Within SCAN, TlInF6 (No. 148) (using the TlGaF6 cell parameters) (remark: doubtful) is found to have a hole effective mass (harmonic mean over directions) of 1.874 m₀.
Within r2SCAN, ordered Zr0.5Ti1.5B (No. 2) (-1.5% biaxial strain parallel to (100)) is found to have a lattice parameter a of 5.542 Å, a lattice constant b of 5.444 Å, a unit cell dimension c of 6.132 Å, a crystal density of 5.199 g/cm³, a mean NN distance of 2.178 Å and a shortest Zr–neighbor distance in the first coordination shell of 2.455 Å.
Within PET-MAD-S 1.6 (machine-learned potential), ordered SnS0.6Te0.4 (No. 71) is found to have a formation energy per atom of -0.33 eV/atom.
C6H6N4O2 (No. 2) ((100) biaxial strain, ε∥ = +2%, ε⊥ = 0) was studied in r2SCAN+D3(BJ), where its mean NN distance equals 1.151 Å, its shortest N–neighbor distance in the first coordination shell equals 1.012 Å and its longest N–X distance (X = first-shell neighbor) equals 1.339 Å.
Within HSE06, Hf3Ta2C3N2 (No. 139) is found to have an average volume per atom of 11.5 Å³/atom.
PbZrO3 (lead zirconium oxide) (No. 38) was studied in RPA@r2SCAN (remark: doubtful: it includes the strain energy of another functional's geometry), where its formation energy per atom equals -2.68 eV/atom.
Ca2Pd6Ga (No. 12) (ε_[100] = -2%, uniaxial) was studied in HSE06, where its theoretical band-gap energy equals 0.00 eV.
TlIrS2 (No. 194) was studied in LDA (VWN), where its density of states within about 0.2 eV of the Fermi energy equals 0.264 states/eV per atom.
Within HSE06+D3(BJ), C8H6F3NO (No. 2) (pressure: 4.5 GPa) is found to have a lowest Γ-point phonon frequency excluding acoustic modes (imaginary reported as negative) of 61.82 1/cm.
Within PET-MAD-S 1.6 (machine-learned potential), Ca2ZrTiN4 (No. 99) is found to have a formation energy per atom of -1.62 eV/atom.
Within MS0, Pd2Ge3 (No. 194) is found to have a density of states within about 0.2 eV of the Fermi energy of 0.316 states/eV per atom.
Co4RuNi (No. 187) was studied in vdW-DF, where its total magnetic moment per atom equals 1.07 μB per atom.